Compound	Space group	Case	Functional	Remark	Substitution energy [eV]
rhombohedral Sc3RhPt3	R-3	Fe-on-Rh substitution (Fe_{Rh}) (14-fold site), on 1 of 4 sublattice sites	HSE06	-	0.9
trigonal Pd7Cu4Ga	P-3m1	Pt-on-Pd substitution (Pt_{Pd}) (next to 6 Cu and 8 Pd), on 1 of 21 sublattice sites	PET-OMat-S (machine-learned potential)	-	0.1
tetragonal Ti2Ir6B	P4/mmm	Fe-on-Ir substitution (Fe_{Ir}) (13-fold site), on 1 of 24 sublattice sites	r²SCAN+rVV10	doubtful: it includes the strain energy of another functional's geometry	0.8
orthorhombic La2Pd3AuP4	C222	Te-on-P substitution (Te_{P}) (site 2 of 3), on 1 of 12 sublattice sites	optPBE-vdW	doubtful: it includes the strain energy of another functional's geometry	1.2
W4STe7	Cm	Bi substituting for Te (site 2 of 7), 1 in 14	rVV10	-	1.4
hexagonal MoIr3	P63/mmc	Fe-on-Ir substitution (Fe_{Ir}), on 1 of 18 sublattice sites	optB88-vdW	doubtful: it includes the strain energy of another functional's geometry	0.3
rhombohedral ScCuO2	-	Mn-on-Sc substitution (Mn_{Sc}), on 1 of 13 sublattice sites	r²SCAN	-	4.9
hexagonal vanadium diboride	-	Ni-on-vanadium substitution (Ni_{V}), on 1 of 8 sublattice sites	MACE-MPA-0 (machine-learned potential)	-	2.9